{"formula": "ZnInGaO4 (zinc indium gallium oxide)", "sg": "R3m, rhombohedral", "case": "Mn_Ga center, ordered structural model, uncharged, 4 unpaired electrons per defect, orientation-averaged", "xc": "HSE06 (partly with r²SCAN force constants) + T-matrix and Boltzmann transport", "remark": "the same calculation in r2SCAN missed its lab check; leaves out scattering by the defect's spin or reorientation; the real, disordered material conducts heat much less well", "concentration of defects at which the phonon thermal conductivity at 300 K falls by 10% [cm⁻³]": 5.2e+20}